Calculated properties

cubic ScRuIrAl [F-43m]; r²SCAN; density of states at the Fermi level with spin-orbit coupling 0.65 per eV per atom; cohesion energy calculated with SO coupling 5.89 eV atom⁻¹